Calculated properties

tungsten monocarbide (WC) [P-6m2], He_i diffusion by r²SCAN (remark: not checked against measurements) => migration barrier for diffusion along [001] (without zero-point energy) 1.22 eV, migration barrier for diffusion along [001] (with zero-point energy) 1.22 eV
osmium (Os) [P6_3/mmc], C_i diffusion by PBEsol on rescaled r2SCAN geometries (remark: the same calculation in r2SCAN missed its lab check on diffusivities) => migration barrier for diffusion along [001] (without zero-point energy) 1.53 eV, migration barrier for diffusion along [001] (with zero-point energy from r2SCAN) 1.53 eV
tungsten silicide (WSi2) [I4/mmm], P_i diffusion, the diffusing phosphorus pushes a host silicon atom off its site and takes its place along the way by RPBE on rescaled r2SCAN geometries (remark: not checked against measurements; reaching this path from the most stable site may cost more) => migration barrier for diffusion along [001] (without zero-point energy) 0.96 eV, migration barrier for diffusion along [001] (with zero-point energy from r2SCAN) 0.94 eV